Formula	Space group	Theory	Remark	ΔEf [eV/atom]
Mg6Pd2Zn	P-3m1	DFT (PBEsol)	-	-0.34
Y4MnFeZn2C2	I4/mmm	r2SCAN meta-GGA	doubtful	-0.37
Rb2SeSO5	P1	DFT (PBEsol)	-	-1.46
PbGe3Sn2S2Se4	Amm2	r2SCAN meta-GGA	-	-0.30
VIr2Zn	P4/mmm	SCAN+rVV10	-	-0.50
Zr8Si3Ge	P422	DFT (PBEsol)	-	-0.84
ZrAuBr6	P-1	DFT (PBEsol)	doubtful: it includes the strain energy of another functional's geometry	-0.99
Ge3S5Te	P31m	DFT-LDA	-	-0.25
ScRhTe	F-43m	DFT-LDA	-	-1.14
NbRh	Pm-3m	DFT-LDA	-	-0.17
CaSe3	Pc	MS-PBEl	-	-0.94
LaSeO3F	P-1	r2SCAN meta-GGA	-	-2.54
CdSnSeTe	R3m	DFT-LDA	-	-0.21
Hf2NbAs	P4/mmm	rSCAN	doubtful: it includes the strain energy of another functional's geometry	-0.53
KAgSe	P63/mmc	HSE06 hybrid DFT	-	-0.81
HfAg	Pmma	DFT (PBEsol)	-	0.03